Relaxed structures from a DFT study of a free-standing (111) film of 6 cation layers cut from monoclinic (P21/c) HfO2; bare, doped with 1 Al for Hf and 1 interstitial H per 49 Å² cell

They can include metastable forms, forms that only their symmetry keeps from distorting, and reference structures, such as a clean host or a free molecule. Many lattices were held, and may come from another functional. Learned potentials proposed many of the starting structures, and made any amorphous part.

A film (1 Al, 1 H, 23 Hf and 48 O atoms), relaxed in r2SCAN+rVV10:
73
Lattice="7.2621 0 0 -3.1046 6.6914 0 0 0 31" pbc="T T F"
O -1.124 6.034 7.013
O 1.766 5.344 7.28
O -0.313 1.18 7.351
O 3.474 2.024 7.54
Hf 5.192 0.621 8.03
Hf 1.634 1.036 7.962
Hf -0.109 4.813 8.207
Hf 3.185 4.052 8.29
O 1.279 3.173 8.618
O 5.235 4.073 8.67
O 0.174 6.592 9.136
O 3.089 5.891 9.286
O 5.485 1.597 9.791
O 1.111 0.926 9.992
O 3.266 3.343 10.216
O -0.127 4.359 10.402
Hf 5.274 3.377 10.725
Hf 1.363 2.893 10.842
Hf 6.513 0.205 11.012
Hf -0.458 6.428 11.125
O -2.348 5.448 11.451
O 1.518 6.501 11.651
O -0.445 2.182 11.847
O 2.361 1.481 12.108
O 1.845 3.928 12.547
O 4.671 3.206 12.789
O -0.394 5.551 13.062
O 3.482 6.625 13.229
Hf 1.582 5.656 13.593
Hf -2.294 5.158 13.666
Hf 2.82 2.505 13.813
Hf 6.209 2.012 13.897
O 4.312 1.049 14.261
O 0.917 2.127 14.445
O 3.114 4.458 14.668
O -1.349 3.734 14.942
O -1.831 6.213 15.367
O 0.972 5.501 15.633
O 6.275 1.121 15.845
O 2.878 2.218 16.033
Hf 0.978 1.251 16.397
Hf 4.372 0.767 16.489
Hf -0.886 4.796 16.643
Hf 2.504 4.297 16.7
O 0.607 3.333 17.058
O 4.472 4.403 17.247
O 2.52 0.065 17.51
O 2.218 6.014 17.767
O 4.857 1.799 18.176
O 0.368 1.108 18.442
O 2.565 3.418 18.643
O -0.825 4.5 18.85
Hf 4.526 3.536 19.19
Hf 0.668 3.061 19.263
Hf 5.82 0.341 19.459
Hf -1.162 6.641 19.573
O 4.26 5.628 19.819
O 3.922 0.03 20.11
O 6.003 2.312 20.337
O 1.616 1.689 20.567
O 1.044 4.143 20.937
O 3.9 3.562 21.242
O -1.196 5.839 21.601
Al 4.325 5.305 21.74
O 2.907 6.537 21.707
Hf 0.876 5.925 22.074
Hf 5.404 2.33 22.297
Hf 1.813 2.836 22.31
O 3.757 1.26 22.782
O 0.019 2.251 22.947
O 4.901 4.188 23.275
O 1.674 4.572 23.303
H -1.817 4.539 23.987

A film (1 Al, 1 H, 23 Hf and 48 O atoms), relaxed in r2SCAN+rVV10:
73
Lattice="7.2621 0 0 -3.1046 6.6914 0 0 0 30.6" pbc="T T F"
O -1.152 6.059 7.011
O -0.341 1.202 7.348
O 1.738 5.367 7.278
O 3.447 2.05 7.535
Hf 5.164 0.645 8.027
Hf 1.607 1.06 7.959
Hf -0.137 4.838 8.205
Hf 3.157 4.076 8.287
O 1.25 3.197 8.616
O 5.206 4.1 8.667
O 0.146 6.618 9.133
O 3.058 5.915 9.286
O 5.458 1.623 9.786
O 1.083 0.95 9.989
O 3.239 3.365 10.212
O -0.155 4.385 10.399
Hf 5.246 3.404 10.722
Hf 1.335 2.918 10.838
Hf 6.484 0.231 11.009
Hf -0.488 6.455 11.123
O -2.378 5.475 11.449
O 1.489 6.529 11.648
O -0.473 2.209 11.842
O 2.329 1.506 12.107
O 1.819 3.955 12.54
O 4.642 3.233 12.785
O -0.423 5.577 13.058
O 3.452 6.655 13.226
Hf 1.552 5.681 13.586
Hf -2.326 5.189 13.664
Hf 2.791 2.534 13.81
Hf 6.18 2.042 13.89
O 4.284 1.075 14.256
O 0.887 2.161 14.442
O 3.083 4.485 14.663
O -1.381 3.766 14.933
O -1.862 6.248 15.365
O 0.937 5.529 15.627
O 6.244 1.172 15.844
O 2.848 2.24 16.029
Hf 0.95 1.289 16.397
Hf 4.346 0.784 16.471
Hf -0.92 4.816 16.634
Hf 2.469 4.329 16.705
O 0.566 3.362 17.059
O 4.447 4.423 17.241
O 2.492 0.084 17.514
O 2.23 6.066 17.734
O 4.805 1.81 18.184
O 0.346 1.129 18.447
O 2.518 3.476 18.627
O -0.858 4.521 18.857
Hf 4.498 3.538 19.187
Hf 0.64 3.094 19.308
Hf 5.821 0.425 19.434
Hf -1.177 6.608 19.553
O 4.249 5.65 19.879
O 0.822 6.603 20.061
O 5.983 2.351 20.375
O 1.69 1.676 20.494
O 0.975 4.091 21.027
O 3.699 3.507 21.071
O 5.995 0.129 21.637
O -1.141 5.909 21.733
Hf 4.177 5.167 21.989
Hf 0.927 5.991 22
Al 5.753 1.978 22.218
Hf 2 2.688 22.227
O 3.918 1.301 22.61
O 0.223 2.097 22.874
O 2.363 4.682 23.028
O 5.298 3.621 23.055
H -1.193 3.838 23.589

A film (1 Al, 1 H, 23 Hf and 48 O atoms), relaxed in r2SCAN+rVV10:
73
Lattice="7.2621 0 0 -3.1046 6.6914 0 0 0 30.7" pbc="T T F"
O -1.147 6.031 7.007
O -0.336 1.173 7.346
O 1.743 5.339 7.273
O 3.452 2.021 7.532
Hf 5.169 0.616 8.024
Hf 1.612 1.032 7.956
Hf -0.133 4.809 8.2
Hf 3.162 4.047 8.284
O 1.255 3.169 8.612
O 5.211 4.072 8.664
O 0.15 6.59 9.129
O 3.06 5.885 9.284
O 5.465 1.595 9.782
O 1.086 0.922 9.985
O 3.243 3.333 10.208
O -0.15 4.357 10.394
Hf 5.25 3.375 10.718
Hf 1.338 2.89 10.835
Hf 6.49 0.205 11.007
Hf -0.483 6.426 11.118
O -2.373 5.444 11.444
O 1.491 6.506 11.645
O -0.471 2.184 11.842
O 2.327 1.474 12.106
O 1.826 3.93 12.532
O 4.645 3.204 12.782
O -0.417 5.539 13.052
O 3.46 6.627 13.217
Hf 1.558 5.659 13.582
Hf -2.321 5.158 13.657
Hf 2.795 2.51 13.802
Hf 6.184 2.014 13.895
O 4.286 1.047 14.253
O 0.888 2.142 14.442
O 3.084 4.467 14.654
O -1.392 3.734 14.945
O -1.84 6.233 15.344
O 0.942 5.504 15.626
O 6.256 1.091 15.832
O 2.854 2.229 16.007
Hf 0.957 1.258 16.39
Hf 4.337 0.769 16.473
Hf -0.919 4.83 16.633
Hf 2.467 4.304 16.687
O 0.551 3.331 17.038
O 4.426 4.445 17.226
O 2.493 0.106 17.51
O 2.151 6.005 17.792
O 4.887 1.824 18.121
O 0.346 1.079 18.459
O 2.541 3.357 18.575
O -0.876 4.566 18.805
Hf 4.488 3.538 19.139
Hf 0.595 3.104 19.21
Hf 5.811 0.394 19.432
Hf -1.212 6.686 19.626
O 4.186 5.56 19.891
O 3.884 0.192 20.131
O 6.016 2.418 20.271
O 1.565 1.769 20.588
O 1.063 4.287 20.748
O 3.769 3.283 21.19
O 6.018 0.161 21.632
O -1.156 5.905 21.605
Al 1.868 3.084 21.825
Hf 4.154 5.148 22.041
Hf 0.893 6.013 22.007
Hf 5.434 2.249 22.278
O 0.375 2.481 22.854
O 2.252 4.611 22.873
O 4.007 1.079 22.981
O 5.211 3.95 23.237
H 0.373 2.957 23.693

A film (1 Al, 1 H, 23 Hf and 48 O atoms), relaxed in r2SCAN+rVV10:
73
Lattice="7.2621 0 0 -3.1046 6.6914 0 0 0 30.3" pbc="T T F"
O -1.186 6.138 7.023
O 1.712 5.454 7.287
O -0.368 1.305 7.356
O 3.419 2.132 7.549
Hf 5.141 0.732 8.037
Hf 1.578 1.143 7.967
Hf -0.162 4.918 8.213
Hf 3.135 4.164 8.295
O 1.231 3.283 8.628
O 5.187 4.167 8.675
O 3.228 0.002 9.141
O 3.062 6.011 9.274
O 5.413 1.693 9.81
O 1.061 1.033 9.996
O 3.212 3.488 10.23
O -0.181 4.458 10.415
Hf 5.222 3.482 10.731
Hf 1.317 2.994 10.844
Hf 6.466 0.299 11.02
Hf -0.505 6.533 11.131
O -2.387 5.557 11.463
O 1.483 6.55 11.645
O -0.492 2.269 11.847
O 2.369 1.605 12.074
O 1.748 4 12.584
O 4.631 3.321 12.801
O -0.453 5.733 13.098
O 6.535 0.015 13.254
Hf 1.539 5.743 13.598
Hf -2.328 5.253 13.695
Hf 2.773 2.58 13.821
Hf 6.169 2.12 13.893
O 4.293 1.144 14.247
O 0.892 2.108 14.418
O 3.064 4.518 14.681
O -1.291 3.861 14.902
O -1.966 6.238 15.476
O 0.936 5.635 15.655
O 6.195 1.356 15.894
O 2.847 2.237 16.034
Hf 0.929 1.325 16.409
Hf 4.361 0.824 16.468
Hf 2.507 4.358 16.729
Hf -0.904 4.839 16.697
O 0.662 3.42 16.988
O 4.496 4.222 17.215
O 2.487 0.112 17.583
O 2.356 6.126 17.707
O 0.177 1.248 18.342
O 4.384 1.623 18.472
O 2.538 3.547 18.685
O -0.822 4.344 18.774
Al 2.976 0.7 19.196
Hf 4.59 3.584 19.223
Hf 0.664 3.049 19.265
Hf 6.044 0.264 19.512
O 4.187 5.461 20.032
O 0.969 6.392 20.129
O 6.124 2.227 20.337
O 1.901 1.485 20.365
O 0.957 3.9 21.094
O 3.958 3.219 21.201
H 1.794 0.01 21.339
O 2.856 6.668 21.817
O -1.159 5.961 21.97
Hf 0.985 5.763 22.054
Hf 2.069 2.487 22.229
Hf 4.201 5 22.151
Hf 5.633 2.099 22.352
O 3.783 1.126 22.764
O 0.34 1.9 22.918
O 2.372 4.437 23.046
O 5.337 3.813 23.277

A film (1 Al, 1 H, 23 Hf and 48 O atoms), relaxed in r2SCAN+rVV10:
73
Lattice="7.2621 0 0 -3.1046 6.6914 0 0 0 30.2" pbc="T T F"
O -1.167 6.074 6.979
O 1.724 5.383 7.244
O -0.355 1.219 7.315
O 3.432 2.065 7.503
Hf 1.592 1.076 7.927
Hf 5.15 0.66 7.993
Hf -0.15 4.853 8.173
Hf 3.144 4.091 8.254
O 1.237 3.213 8.584
O 5.194 4.113 8.634
O 0.132 6.634 9.101
O 3.047 5.931 9.25
O 5.443 1.637 9.754
O 1.07 0.966 9.957
O 3.226 3.382 10.18
O -0.168 4.401 10.367
Hf 5.233 3.418 10.687
Hf 1.323 2.933 10.807
Hf 6.472 0.246 10.975
Hf -0.499 6.471 11.092
O -2.39 5.489 11.415
O 1.477 6.541 11.615
O -0.487 2.224 11.808
O 2.318 1.523 12.076
O 1.808 3.971 12.509
O 4.627 3.247 12.752
O -0.436 5.589 13.025
O 3.44 6.668 13.191
Hf -2.341 5.198 13.624
Hf 1.54 5.695 13.554
Hf 2.777 2.551 13.783
Hf 6.162 2.055 13.856
O 4.263 1.085 14.22
O 0.872 2.176 14.403
O 3.073 4.502 14.636
O -1.391 3.781 14.899
O -1.866 6.254 15.324
O 0.925 5.534 15.601
O 6.225 1.185 15.796
O 2.83 2.254 16.004
Hf 0.938 1.284 16.344
Hf 4.321 0.791 16.439
Hf -0.93 4.826 16.601
Hf 2.456 4.369 16.689
O 0.547 3.371 17.053
O 4.44 4.448 17.214
O 2.482 0.068 17.5
O 2.25 6.106 17.703
O 4.81 1.798 18.144
O 0.288 1.068 18.346
O 2.508 3.516 18.597
O -0.904 4.511 18.876
Al 5.896 0.52 19.09
Hf 4.472 3.503 19.116
Hf 0.609 3.017 19.247
Hf -1.359 6.559 19.538
H 1.253 5.664 19.604
O 4.031 5.814 19.922
O 1.163 6.539 20.018
O 6.108 2.105 20.224
O 1.811 1.683 20.345
O 1.003 4.093 20.907
O 3.99 3.411 21.089
O -1.103 5.895 21.513
Hf 4.248 5.176 22.102
Hf 1.011 5.857 22.064
O 5.952 0.069 22.231
Hf 2.075 2.597 22.171
Hf 5.629 2.164 22.254
O 3.682 1.223 22.614
O 0.32 2.116 22.837
O 2.322 4.468 22.98
O 5.269 3.897 23.221

A film (1 Al, 1 H, 23 Hf and 48 O atoms), relaxed in r2SCAN+rVV10:
73
Lattice="7.2621 0 0 -3.1046 6.6914 0 0 0 30.2" pbc="T T F"
O -1.135 6.042 6.981
O 1.755 5.351 7.246
O -0.324 1.187 7.317
O 3.464 2.032 7.505
Hf 1.623 1.044 7.929
Hf 5.181 0.628 7.995
Hf -0.119 4.821 8.174
Hf 3.174 4.059 8.256
O 1.268 3.18 8.586
O 5.224 4.081 8.636
O 0.163 6.601 9.103
O 3.078 5.898 9.252
O 5.474 1.604 9.755
O 1.101 0.934 9.959
O 3.257 3.349 10.181
O -0.137 4.368 10.369
Hf 5.264 3.385 10.689
Hf 1.354 2.901 10.81
Hf 6.502 0.214 10.976
Hf -0.469 6.439 11.093
O -2.36 5.456 11.417
O 1.508 6.509 11.617
O -0.457 2.191 11.81
O 2.348 1.489 12.08
O 1.84 3.938 12.511
O 4.658 3.214 12.755
O -0.404 5.554 13.026
O 3.471 6.636 13.193
Hf -2.31 5.167 13.626
Hf 1.572 5.663 13.556
Hf 2.808 2.517 13.787
Hf 6.194 2.022 13.86
O 4.296 1.052 14.223
O 0.902 2.147 14.41
O 3.103 4.47 14.638
O -1.361 3.749 14.902
O -1.832 6.226 15.323
O 0.955 5.504 15.603
O 6.257 1.152 15.802
O 2.863 2.22 16.006
Hf 4.355 0.758 16.448
Hf 0.97 1.253 16.352
Hf -0.893 4.797 16.597
Hf 2.487 4.336 16.692
O 0.578 3.341 17.058
O 4.473 4.428 17.212
O 2.508 0.039 17.5
O 2.267 6.064 17.712
O 4.85 1.762 18.159
O 0.319 1.033 18.36
O 2.557 3.449 18.581
O -0.876 4.479 18.874
Al 5.923 0.44 19.094
Hf 4.513 3.482 19.105
Hf 0.659 3.011 19.251
Hf -1.338 6.508 19.523
O 4.047 5.766 19.921
O 4.223 0.023 20.092
O 6.165 2.077 20.243
O 1.87 1.641 20.347
H 3.944 0.918 20.357
O 1.066 4.077 20.908
O 4.023 3.355 21.08
O -1.077 5.845 21.511
Hf 4.283 5.122 22.101
Hf 1.045 5.786 22.057
O 5.987 0.011 22.236
Hf 2.126 2.553 22.183
Hf 5.694 2.115 22.268
O 3.719 1.187 22.616
O 0.371 2.069 22.853
O 2.369 4.414 22.996
O 5.312 3.849 23.219

A film (1 Al, 1 H, 23 Hf and 48 O atoms), relaxed in r2SCAN+rVV10:
73
Lattice="7.2621 0 0 -3.1046 6.6914 0 0 0 30.3" pbc="T T F"
O -1.16 6.124 7.022
O 1.728 5.436 7.282
O -0.346 1.271 7.352
O 3.438 2.111 7.538
Hf 5.159 0.711 8.026
Hf 1.6 1.124 7.969
Hf -0.142 4.905 8.218
Hf 3.15 4.141 8.28
O 1.243 3.261 8.614
O 5.204 4.15 8.659
O 0.142 6.682 9.147
O 3.073 5.987 9.273
O 5.448 1.674 9.795
O 1.08 1.015 10.006
O 3.228 3.456 10.203
O -0.165 4.442 10.412
Hf 5.24 3.46 10.703
Hf 1.327 2.974 10.839
Hf 6.477 0.274 11.013
Hf -0.488 6.544 11.15
O -2.383 5.537 11.471
O 1.499 6.559 11.657
O -0.478 2.24 11.863
O 2.412 1.616 12.094
O 1.816 3.98 12.549
O 4.596 3.253 12.739
O -0.445 5.692 13.072
O 3.433 6.671 13.289
Al 2.907 2.706 13.501
Hf 1.536 5.675 13.582
Hf -2.343 5.167 13.674
H 1.283 1.19 13.861
Hf 6.073 2.057 13.887
O 4.191 1.271 14.281
O 1.148 2.032 14.322
O 3.119 4.294 14.61
O -1.193 3.817 14.824
O -1.915 6.214 15.391
O 1.017 5.559 15.6
O 6.288 1.292 15.817
O 2.843 2.201 16.332
Hf 4.385 0.822 16.476
Hf 1.036 1.253 16.466
Hf -0.852 4.794 16.634
Hf 2.545 4.275 16.672
O 0.625 3.35 17.037
O 4.539 4.308 17.196
O -0.561 6.674 17.517
O 2.359 6.072 17.674
O 4.823 1.752 18.243
O 0.432 1.1 18.465
O 2.579 3.59 18.704
O -0.801 4.475 18.859
Hf 4.574 3.515 19.179
Hf 0.727 3.07 19.31
Hf 5.866 0.342 19.441
Hf -1.131 6.56 19.596
O 4.279 5.596 19.895
O 0.884 6.521 20.075
O 6.127 2.3 20.314
O 1.805 1.671 20.492
O 0.99 4.013 21.075
O 3.964 3.353 21.17
O -1.097 5.892 21.643
O 5.96 0.054 21.684
Hf 0.963 5.872 22.025
Hf 4.259 5.121 22.102
Hf 5.632 2.195 22.338
Hf 2.06 2.608 22.283
O 3.784 1.217 22.761
O 0.312 2.012 22.96
O 2.387 4.578 23.031
O 5.297 3.898 23.278

A film (1 Al, 1 H, 23 Hf and 48 O atoms), relaxed in r2SCAN+rVV10:
73
Lattice="7.2621 0 0 -3.1046 6.6914 0 0 0 30.3" pbc="T T F"
O -1.16 6.094 7.02
O 1.72 5.403 7.284
O -0.353 1.228 7.352
O 3.431 2.081 7.537
Hf 5.148 0.679 8.025
Hf 1.594 1.092 7.969
Hf -0.15 4.875 8.222
Hf 3.139 4.107 8.282
O 1.231 3.227 8.614
O 5.191 4.129 8.662
O 0.129 6.657 9.15
O 3.051 5.952 9.282
O 5.446 1.651 9.787
O 1.066 0.984 10.006
O 3.217 3.412 10.203
O -0.174 4.416 10.41
Hf 5.229 3.432 10.706
Hf 1.315 2.943 10.842
Hf 6.47 0.251 11.007
Hf -0.504 6.519 11.155
O -2.4 5.509 11.473
O 1.484 6.559 11.658
O -0.5 2.222 11.86
O 2.367 1.577 12.111
O 1.817 3.959 12.544
O 4.575 3.224 12.744
O -0.441 5.617 13.053
O 3.413 6.655 13.282
Al 2.883 2.644 13.5
Hf 1.533 5.66 13.568
Hf -2.348 5.167 13.67
Hf 6.031 2.01 13.864
O 4.15 1.235 14.278
O 1.057 2.232 14.409
O 3.108 4.281 14.613
H 0.82 3.134 14.678
O -1.217 3.784 14.831
O -1.908 6.213 15.374
O 0.995 5.518 15.588
O 6.257 1.246 15.805
O 2.822 2.183 16.333
Hf 4.355 0.797 16.474
Hf 1.007 1.229 16.452
Hf -0.877 4.782 16.637
Hf 2.533 4.262 16.676
O 0.598 3.338 17.042
O 4.514 4.318 17.204
O -0.582 6.659 17.516
O 2.313 6.05 17.683
O 4.814 1.748 18.227
O 0.406 1.082 18.454
O 2.559 3.563 18.701
O -0.827 4.466 18.861
Hf 4.55 3.502 19.181
Hf 0.699 3.057 19.302
Hf 5.837 0.334 19.439
Hf -1.162 6.549 19.592
O 4.245 5.584 19.895
O 0.851 6.53 20.076
O 6.098 2.292 20.312
O 1.762 1.657 20.494
O 0.969 4.012 21.061
O 3.935 3.341 21.17
O -1.128 5.878 21.64
O 5.929 0.048 21.684
Hf 0.93 5.866 22.022
Hf 4.225 5.114 22.1
Hf 5.594 2.189 22.337
Hf 2.024 2.603 22.279
O 3.747 1.209 22.759
O 0.275 2.017 22.957
O 2.351 4.572 23.027
O 5.257 3.891 23.28

A film (1 Al, 1 H, 23 Hf and 48 O atoms), relaxed in r2SCAN+rVV10:
73
Lattice="7.2621 0 0 -3.1046 6.6914 0 0 0 30.3" pbc="T T F"
O -1.168 6.093 7.02
O 1.725 5.404 7.289
O -0.354 1.242 7.359
O 3.432 2.087 7.548
Hf 5.152 0.681 8.04
Hf 1.594 1.096 7.968
Hf -0.151 4.873 8.213
Hf 3.145 4.114 8.302
O 1.238 3.234 8.628
O 5.194 4.134 8.681
O 0.131 6.653 9.14
O 3.048 5.955 9.296
O 5.444 1.66 9.801
O 1.068 0.988 9.999
O 3.225 3.405 10.228
O -0.17 4.42 10.41
Hf 5.232 3.438 10.737
Hf 1.319 2.952 10.847
Hf 6.471 0.271 11.025
Hf -0.505 6.49 11.128
O -2.395 5.507 11.454
O 1.475 6.558 11.649
O -0.486 2.245 11.862
O 2.324 1.544 12.112
O 1.804 3.979 12.557
O 4.63 3.265 12.812
O -0.44 5.623 13.055
O 3.434 6.683 13.243
Hf 1.54 5.709 13.58
Hf -2.342 5.215 13.669
Hf 2.771 2.55 13.826
Hf 6.166 2.095 13.929
O 4.262 1.107 14.286
O 0.883 2.168 14.464
O 3.068 4.494 14.695
O -1.325 3.836 14.944
O -1.862 6.244 15.37
O 0.878 5.515 15.589
O 6.21 1.227 15.859
O 2.816 2.241 16.1
Al -0.801 4.964 16.343
Hf 0.919 1.245 16.4
Hf 4.305 0.742 16.503
H 4.8 3.535 16.526
Hf 2.348 4.32 16.709
O 0.463 3.528 17.098
O 4.68 4.299 17.115
O -0.594 6.566 17.459
O 2.353 6.076 17.657
O 4.735 1.757 18.215
O 0.396 1.12 18.418
O 2.569 3.563 18.62
O -0.877 4.48 19.134
Hf 4.586 3.51 19.22
Hf 0.67 3.099 19.289
Hf 5.835 0.354 19.462
Hf -1.166 6.531 19.541
O 4.2 5.601 19.86
O 0.853 6.532 20.061
O 6.089 2.256 20.307
O 1.765 1.672 20.458
O 1.003 4.02 21.056
O 3.952 3.353 21.168
O 5.923 0.053 21.684
O -1.143 5.918 21.653
Hf 0.918 5.868 22.012
Hf 4.227 5.131 22.107
Hf 5.592 2.195 22.348
Hf 2.024 2.594 22.253
O 3.755 1.22 22.756
O 0.274 2.017 22.944
O 2.357 4.573 23.022
O 5.26 3.901 23.28
